Simulation summary

[r²SCAN+rVV10] C2H6MgO6 [P21/c]: cell volume per atom = 9.1 A^3/atom
[r2SCAN meta-GGA] orthorhombic actinium cobalt silicide Ac₂CoSi₃ [Fmmm]: cell volume per atom = 23.1 A^3/atom